DFT results

crystal; space group; case; method; remark; surface energy [J/m^2]
Sc4AlN5; C2/m; (100) surface, 13.5 Å film; PET-OMAD-S (machine-learned potential); -; 3.42
MgZnSe2(10-10) surface; R-3m, No. 166; 7.7 Å thick; r2SCAN+rVV10; doubtful: it includes the strain energy of another functional's geometry; 0.83